Task: estimate the DFT-LDA result for Ca2CrO3I (P4/nmm) (on the lattice of Ca2CrO3Br).
Answer: net magnetic moment 0.42 μB per atom

Task: estimate the HSE06+D3 result for Kr (P63/mmc) (at 0.5 GPa).
Answer: volume 46.7 Å³ per atom

Q: What does HSE06 hybrid DFT give for W2RuPt9 (P4/mmm, #123)?
A: The volume is 15.0 Å³ per atom.

Q: What does r2SCAN meta-GGA give for TiCoGe (P63/mmc)?
A: The formation energy is -0.48 eV per atom.

Q: What does DFT (PBEsol) give for ordered Sb0.5P0.5As2Al2 (Imm2, #44) (remark: without LO-TO splitting)?
A: The highest zone-center phonon frequency is 406 cm⁻¹.

Task: estimate the optB88-vdW result for GeFBr (C2/m, #12) (remark: doubtful).
Answer: mean electron effective mass 0.65 electron masses

Q: What does rev-vdW-DF2 give for Sb3InTe6 (R3m, #160)?
A: The density of states within about 0.2 eV of the Fermi level is 0.081 states/eV per atom.

Task: estimate the AM05 result for ScAgMo2O8 (P-3m1, #164) (remark: doubtful).
Answer: mean electron effective mass 1.30 electron masses

Q: What does mBJ give for BaSr2Ti3O9 (P-3m1, #164) (+2.4% equibiaxial strain in (0001), other strain components zero)?
A: The hole mass (harmonic mean over directions) is 1.500 m_e.

Q: What does DD-r2SCANH give for C4H12CuN2O4 (P21/c) (at 2 GPa)?
A: The calculated band gap is 6.80 eV.

Task: estimate the SevenNet-l3i5 (machine-learned potential) result for Ru3RhCo6 (P3m1, #156) (uniaxially strained by +1.5% along [1-100]).
Answer: energy relative to the unstrained cell 1.784 meV/atom and uniaxial stress, positive in tension 3.065 GPa

Task: estimate the MACE-MPA-0 (machine-learned potential) result for Ni2In-type MnFeGe (P6_3/mmc, #194).
Answer: volume 12.5 Å³ per atom